Within r²SCAN, Y2InGaAl3N7 (Cm) is found to have an enthalpy of mixing ΔH_mix from the Cm end members In3GaAl3N7 and Y3GaAl3N7 of -0.119 meV/atom.